* Mn1 Ni1 Si1 in Pnma: DFT-r2SCAN G 89 GPa, Young's modulus 224 GPa
* Hf1 Nb1 Ni6 in P-6m2: DFT-r2SCAN G 89 GPa, Young's modulus 234 GPa
* Br2 Cs1 F1 in P4/mmm: r2SCAN+rVV10 G 7 GPa, Young's modulus 19 GPa
* MgAl2Si2 in P-3m1: DFT-r2SCAN G 40 GPa, Young's modulus 100 GPa